DFT results

LDA on r2SCAN+rVV10 geometries gives a freestanding (100)-oriented ZrO2 thin film 6 cation layers thick, cut from the ferroelectric orthorhombic Pca2_1 phase (polar axis c, 1×2 cell, bare, doped with 1 Ge for Zr per 51 Å² cell, dopants in the outermost cation layer) (remark: the same calculation in r2SCAN+rVV10 missed its lab check; includes the doped film's leaving its phase with the dopants in the middle) a segregation energy from the film's middle (negative if favorable) of -0.044 eV per Ge.